a free-standing ZrO2 slab (parent phase: polar orthorhombic Pca21, orientation: (001), cation layers: 6) (polar axis along c, 1×2 supercell (53 Å²) with 2 OH⁻ adsorbed on the positive surface and 2 H⁺ on the negative surface, 2 Sm substituting for Zr and 1 oxygen vacancy, dopants in the outermost cation layer of the negative polar surface) was studied in one-shot HSE06 on r²SCAN+rVV10 orbitals and geometries (remark: not checked against measurements; sensitive to the arrangement of H; the k-mesh can miss a band edge; 4f levels left out), where its ionization energy I at the face with positive polarization charge equals 7.45 eV, its IP (P⁻ surface) equals 6.61 eV, its Eea (positively polarised face) equals 2.42 eV, its E_vac − E_CBM at the negative polar face equals 1.58 eV and its calculated bandgap energy (counting any surface states) equals 5.03 eV.
Within optB88-vdW//rev-vdW-DF2, the reaction MoH(Cp)* → Mo(Cp)* + H* on Si-terminated Mo5Si3(110) (remark: the same calculation in rev-vdW-DF2 missed its lab check) is found to have a forward activation barrier from the adsorbed reactant of 0.08 eV.
the reaction Ni(iPr-amd)2(g) + 4 SiH3Cl(g) → NiSi2(s) + 2 CH3CH(CH3)NCHCH3(g) + 2 SiCl2(g) + 2 CH3CN(g) + C2H2(g) + 8 H2(g) (iPr-amd: N,N'-diisopropylacetamidinate) was studied in ωB97M(2) with measured sublimation enthalpies and rev-vdW-DF2's formation energy of the solid (remark: the same calculation in ωB97M-V missed its lab check), where its 298 K reaction enthalpy equals 6.03 eV.
Within DFT-PBEsol, the band of the antisymmetric C-H stretch of CH2 bonded to C and N (mixed with the C-H stretch of CH3 bonded to N; 2 modes per cell) at the reacting site after the step N-Hf(NH2)(NEtMe)2* + NH3 → N-Hf(NH2)2(NEtMe)* + HNEtMe (earlier: Hf(NEtMe)4 binds at N-H and loses NEtMe as HNEtMe, then NH3 replaces the grafted group's NEtMe with NH2, releasing HNEtMe) on β-Si3N4(0001) with surface densities of 6.0 nm⁻² for NH2 and 6.0 nm⁻² for NH (1.5 nm² surface cell) (remark: not checked against measurements; the product may have lower forms) is found to have an IR band intensity per simulation cell (electric field along the surface normal) of 25 km/mol.
Within HSE06 ΔSCF, a Hf atom (bonded to 6 O at 1.99 to 2.23 Å; 4.7 Å from the defect's centre; 1.6 Å into the amorphous HfO2 from the interface) at an O vacancy with added H (charge +3; 1.2 Å into the amorphous HfO2 from the interface) in a stack of amorphous HfO2 film on amorphous Al2O3 (remark: atoms' shifts narrowly missed their lab check; one small model of the interface; includes a wider rearrangement of the stack; atoms move off their sites; the passivant doesn't stay bonded at the defect; the frozen core made Hf's shifts 21% too large in test molecules) is found to have a Hf 4f binding energy shift relative to the average inside the defect-free amorphous HfO2 of 0.36 eV.
Within DFT-r2SCAN, an H interstitial near where HfO2 meets the (110) face of GaAs (1.9 Å into the GaAs from interface 2, the lower (110) face of GaAs against HfO2, bonded to 1 As + 1 Ga at charge +1, bonded to 1 Ga at charge -1) (remark: one site in one model; includes a wider rearrangement of the stack; not converged with the cell's size; its depth differs with its charge; the same calculation in HSE06 missed its lab check) is found to have an effective Hubbard correlation energy U of the defect at charge 0 of -0.97 eV.
An O atom (bonded to 2 Al at 1.81 to 1.84 Å and 1 Mo at 2.16 Å; 2.7 Å from the defect's centre; 1.9 Å into the amorphous Al2O3 from the electrode's outer plane) at interstitial O (1.1 Å outside the electrode's outer plane) in a stack of amorphous Al2O3 between Mo(110) electrodes with 6.2 more O per nm² was studied in PBEsol ΔSCF on r²SCAN geometries (remark: atoms' shifts narrowly missed their lab check; one small model of the interface; the stack has a lower, rebuilt form; the shift's zero is unsure by a few tenths of an eV), where its O 1s binding energy minus its average over sites 3 to 5.5 Å from the metal in amorphous Al2O3 without the defect equals -1.33 eV, its initial-state contribution to the O 1s core-level shift relative to the average line 3 to 5.5 Å from the metal in defect-free amorphous Al2O3 equals -0.22 eV and its final-state contribution to the O 1s core-level shift relative to the average line 3 to 5.5 Å from the metal in defect-free amorphous Al2O3 equals -1.11 eV.
Within DFT-r2SCAN, an O atom (bonded to 4 Zn; 2.98 Å from the defect) at interstitial H (charge +1; as a hydroxyl; nearest metals Zn at 2.3 Å, Zn at 2.4 Å, Zn at 2.5 Å, Zn at 2.6 Å and Zn at 3.1 Å) in indium zinc oxide (amorphous, 1 In per 5 Zn) (remark: such values missed their lab check; a learned potential made the glass) is found to have an electric quadrupole coupling constant C_Q of the O-17 nucleus of 2.63 MHz and an asymmetry parameter η of the electric field gradient tensor of 0.44.